Computed values

r2SCAN+rVV10 run on amorphous SiOCN with 11% H (modelled as Si40O40N18C10H14), reaction Si-N + HBr → Si-Br + H-N of one molecule with one Si-N bond, at one 1.75 Å bond picked for a low transition state and for a low product, with the attacked Si bonded to 2 O and 2 N, and the leaving N to 3 Si at angles of 125° and 126° to the bond (remark: the glass is a bond-switching model; the highest of 2 saddles; rough, as the saddle's unstable mode wasn't resolved) finished: change in zero-point energy from the isolated gas molecule and empty glass to the transition state = 0.14 eV
r2SCAN+rVV10 run on non-crystalline InGaZnO₄, reaction Zn-O + NH3 → Zn-NH2 + H-O of one molecule with one Zn-O bond, for cleavage of one typical 1.97 Å bond between the Zn under attack (bound to 5 O) and the departing O (bound to 1 Zn and 3 In, at 92°, 115° and 139° to that bond) (remark: a learned potential made the glass; other bonds change too; the attacked bond doesn't fully break) finished: change in zero-point energy from the isolated gas molecule and empty glass to the transition state = 0.10 eV, ZPE-corrected minus uncorrected reaction energy (both measured from the free gas and the empty glass) = 0.11 eV
r2SCAN+rVV10 run on H-free amorphous silicon oxycarbide with 9 at.% C (Si₄₂C₁₀O₆₄ model), reaction Si-C + HBr → Si-Br + H-C of one molecule with one Si-C bond, at one bond of length 1.88 Å chosen for a low saddle-point energy, nearest neighbours 2 O and 2 C for the attacked Si and 4 Si for the leaving C (at 87°, 109° and 139° relative to the bond) (remark: the glass is a bond-switching model; rough, as the saddle's unstable mode wasn't resolved) finished: change in zero-point energy from the isolated gas molecule and empty glass to the transition state = 0.07 eV